{"compound": "Ba2LaWO6", "space_group": "P21/c", "method": "DFT-HSE06", "calculated smallest valence-to-conduction band separation at the same k-point [eV]": 1.04}
{"compound": "AmKRb2Cl6", "space_group": "R-3m, No. 166", "method": "r²SCAN+rVV10", "convex hull distance ΔE_hull [meV per atom]": 83, "atomization energy per atom [eV per atom]": 3.62, "calculated density [g/cm3]": 3.07, "formation enthalpy with spin-orbit coupling [eV per atom]": -2.323}
{"compound": "RhNi2Co", "space_group": "Ama2, No. 40", "method": "DFT-r2SCAN", "Bader partial charge averaged over Co sites [e]": 0.28, "Bader partial charge averaged over Ni sites [e]": 0.04, "Bader partial charge averaged over Rh sites [e]": -0.36}
{"compound": "InIr2Ba2", "space_group": "C2/c, No. 15", "method": "DFT-r2SCAN", "DOS at EF [per eV per atom]": 0.47}
{"compound": "Zn5Pd2Sr5", "space_group": "C2/m, No. 12", "method": "DFT-r2SCAN", "minimum Pd–Zn interatomic distance [Å]": 2.56, "shortest Zn–Zn distance [Å]": 2.82, "minimum Sr–Pd interatomic distance [Å]": 3.17, "minimum Sr–Zn interatomic distance [Å]": 3.21}
{"compound": "ZnMn2V", "space_group": "P4/mmm, No. 123", "method": "DFT-r2SCAN", "V 3d projected DOS at the Fermi level (states/eV per V atom)": 0.25, "Mn 3d projected DOS at the Fermi level (states/eV per Mn atom)": 0.69, "Zn 3d projected DOS at the Fermi level (states/eV per Zn atom)": 0.027}
{"compound": "Au6NiMg", "space_group": "P4/mmm, No. 123", "method": "DFT-r2SCAN", "L*": 84, "a* (CIELAB colour)": 4, "CIELAB b* (+ yellow, − blue)": 9, "CIELAB chroma C*": 10}
{"compound": "Zr3Co6Ge2", "space_group": "Im-3m", "method": "DFT-r2SCAN", "abs(CQ) for Co [MHz]": 17.8, "frequency of the uppermost Co NQR line [MHz]": 3.55, "EFG Vzz (Ge) [×10²¹ V/m²]": 8.23, "asymmetry parameter of the electric field gradient at Ge": 0.00, "abs(CQ) for Ge [MHz]": 39.0, "frequency of the uppermost Ge NQR line [MHz]": 6.50}
{"compound": "Bi2Ti4P", "space_group": "I4/mcm, No. 140", "method": "DFT-r2SCAN", "imaginary dielectric function ε2 (interband only) at 0.5 eV": 42, "imaginary dielectric function ε2 (interband only) at 0.75 eV": 28, "imaginary dielectric function ε2 (interband only) at 1 eV": 26, "imaginary dielectric function ε2 (interband only) at 1.25 eV": 28, "imaginary dielectric function ε2 (interband only) at 1.5 eV": 28, "imaginary dielectric function ε2 (interband only) at 2 eV": 21}
{"compound": "Ga8Ni4Mg", "space_group": "I4/mmm, No. 139", "method": "DFT-r2SCAN", "width of the photon-energy range with hyperbolic dispersion [eV]": 0.00, "mean ε2 over 800–2500 nm (interband only, no Drude term)": 49}
{"compound": "LaSrN2", "space_group": "C2/m, No. 12", "method": "DFT-r2SCAN", "bulk modulus K [GPa]": 50}
{"compound": "Nb4V2In3C3", "space_group": "C2/c", "method": "DFT-r2SCAN", "ρλ product along the least favorable axis [×10⁻¹⁶ Ω m²]": 26.6}